DFT results

Calculations on monoclinic ZnPbBiSb [Cc, no. 9] with PET-MAD-S 1.6 (machine-learned potential) yield a Θ_D (elastic) of 158.2 K. Calculations on cubic WMoIrAl [F4̄3m, no. 216] with MACE-MPA-0 (machine-learned potential) yield a volume per atom of 14.8 A^3/atom. With MACE-MPA-0+D3(BJ) (machine-learned potential), we obtain for Cs3Tl2InO6 [C2/m] an incompressibility of 78 GPa. With DD-PBE0, we obtain for rhombohedral Se₄O₉ [R3̄, no. 148] ((0001) plane strained biaxially by -3%) a calculated VBM–CBM gap of 3.34 eV.